Calculated properties

When the (102) surface of Ti2VPd in P4/mmm is calculated with r²SCAN, the surface energy is 2.06 J m-2.
When CrTiNbO₆(110) in P4₂nm is calculated with r2SCAN+U+rVV10 (remark: the crystal distorts in a learned potential), the electron affinity χ from a semilocal functional is 5.07 eV and the VBM depth below vacuum (semi-local functional) is 7.14 eV.
When NaZr₃N₄ in Cmmm is calculated with r²SCAN, the total magnetic moment per atom is 0.00 μ_B/atom.
When Sc₂TiO₅ in Cmc2₁ is calculated with HSE, the calculated VBM–CBM gap is 4.99 eV.